Calculated properties

dissociative electron attachment to gas-phase Ga(allyl) yielding allyl⁻ and Ga by r2SCAN-D4//ωB97X-D3(BJ) (remark: not checked against measurements) → thermodynamic threshold (T = 0 K) 1.85 eV
gas-phase dissociative ionization e⁻ + IrCp → Ir⁺ + Cp + 2 e⁻ by CCSD(T)//ωB97X-D3(BJ) (remark: not checked against measurements; a large triples correction; includes a large, rough spin-orbit shift; a ground state's spin is unsure) → thermodynamic threshold (T = 0 K) 11.70 eV
gas-phase dissociative electron attachment e⁻ + GeCl2(NMe2) → GeCl2⁻ + NMe2 by PBE0-D3(BJ)//ωB97X-D3(BJ) (remark: not checked against measurements) → thermodynamic threshold (T = 0 K) -0.23 eV
gas-phase ion-pair formation e⁻ + NtBu → tBu⁻ + N⁺ + e⁻, parent molecule: tert-butylnitrene by r2SCAN-D4//ωB97X-D3(BJ) (remark: not checked against measurements) → thermodynamic threshold (T = 0 K) 17.98 eV
the gas-phase dissociative ionization e⁻ + AsMe3 → AsMe2⁺ + CH3 + 2 e⁻ by PBE0-D3(BJ)//ωB97X-D3(BJ) (remark: not checked against measurements) → thermodynamic threshold (T = 0 K) 10.55 eV
CrOF2⁺ formation from gas-phase CrOF3 (e⁻ + CrOF3 → CrOF2⁺ + F + 2e⁻) by ωB97M-V//ωB97X-D3(BJ) (remark: not checked against measurements; the double hybrid and the other functionals disagree) → thermodynamic threshold (T = 0 K) 14.76 eV
the gas-phase dissociative electron attachment e⁻ + SiMe(OH)2 → Si(OH)2 + CH3⁻ by CCSD(T)//ωB97X-D3(BJ) (remark: not checked against measurements) → thermodynamic threshold (T = 0 K) 1.62 eV
gas-phase electron-impact dissociative ionization IrBr(CO)2 + e⁻ → CO⁺ + IrBr(CO) + 2e⁻ by r2SCAN-D4//ωB97X-D3(BJ) (remark: not checked against measurements; includes a large, rough spin-orbit shift) → thermodynamic threshold (T = 0 K) 16.76 eV